DFT results

| Formula | Symmetry | Method | Calculated energy band gap [eV] |
|---|---|---|---|
| Sc₅Se₅S₂ | #12 | r2SCAN+rVV10 | 0.00 |
| Hf3SiO8 | I-42m | DFT (r2SCAN) | 5.15 |
| SrPt₄As₆ | #15 | HSE06 with spin-orbit coupling | 0.49 |
| Be₈Cd₈Sn₁₆SbP₃₁ | #1 | r2SCANh | 1.54 |